First-principles data

1. amorphous indium gallium oxide with an atomic In:Ga ratio of 3:1, 16 O atoms (those within 4 Å of the defect) at an O vacancy with one H 2.3 Å away (charge -1; as H on metal; the missing O was bonded to 3 In; the metals nearest to the vacant site are In at 1.3 Å, In at 2.0 Å, In at 2.5 Å, In at 3.7 Å and In at 3.8 Å): r2SCAN (remark: not checked against measurements; a learned potential made the glass; the structure isn't a minimum in HSE06; it may ionize in a larger cell; metals trap two of the electrons, and in HSE06 such forms are almost never as stable as charge +1; without the cell's charged background, about 0.2 eV higher per unit of positive charge) mean initial-state O 1s binding-energy shift (relative to the same atoms without the defect) -0.03 eV
2. amorphous 3:1:1 indium-gallium-zinc oxide, 12 O atoms (those within 4 Å of the defect) at interstitial H (charge -1; as H on metal; nearest metals In at 1.7 Å, Ga at 2.4 Å, Ga at 2.9 Å, In at 2.9 Å and In at 3.2 Å): r2SCAN (remark: not checked against measurements; a learned potential made the glass; usually not the lowest form at this charge; without the cell's charged background, about 0.2 eV higher per unit of positive charge) mean initial-state O 1s binding-energy shift (relative to the same atoms without the defect) 0.01 eV
3. amorphous 1:4:1 indium-gallium-zinc oxide, 10 O atoms (those within 4 Å of the defect) at an O vacancy (charge 0; the missing O was bonded to 2 Ga and 1 Zn; nearest metals Zn at 1.3 Å, Ga at 1.5 Å, Ga at 2.9 Å, Ga at 3.2 Å and Ga at 3.3 Å): r2SCAN (remark: not checked against measurements; a learned potential made the glass) mean initial-state O 1s binding-energy shift (relative to the same atoms without the defect) -0.15 eV
4. amorphous indium zinc oxide with an atomic In:Zn ratio of 1:2, 10 non-hydroxyl O atoms (those within 4 Å of the defect) at interstitial H (charge -1; as a hydroxyl; nearest metals Zn at 2.2 Å, Zn at 2.4 Å, Zn at 2.5 Å, In at 2.7 Å and In at 2.7 Å): r2SCAN (remark: not checked against measurements; a learned potential made the glass; metals trap two of the electrons, and in HSE06 such forms are almost never as stable as charge +1; includes a lasting rearrangement of the glass; without the cell's charged background, about 0.2 eV higher per unit of positive charge) mean initial-state O 1s binding-energy shift (relative to the same atoms without the defect) 0.07 eV